{"compound": "clean Cu(111)", "system": "surface Cu atom (bonded to 9 Cu, and to Hf of the adsorbate; level with the adsorbate-free surface's top heavy atom; one of 2 alike) beside intact adsorbed Hf(OtBu)4, adsorbate coverage of 0.67 per nm²", "method": "r2SCAN on r2SCAN+rVV10 geometries", "atoms-in-molecules (AIM) charge on Cu in the ground state [e]": -0.20, "final-state Bader charge of Cu, including the core-hole charge [e]": 0.27}
{"compound": "bare Cu2O(111) surface", "system": "surface Cu atom (bonded to O, and to N of the adsorbate; 0.5 Å below the adsorbate-free surface's top heavy atom) beside intact adsorbed pyridine, adsorbate coverage of 0.81 per nm²", "method": "r2SCAN on r2SCAN+rVV10 geometries", "remark": "another termination may be more stable; the surface is metastable, as it has a lower form; includes a rearrangement of the slab", "atoms-in-molecules (AIM) charge on Cu in the ground state [e]": 0.54, "final-state Bader charge of Cu, including the core-hole charge [e]": 1.11}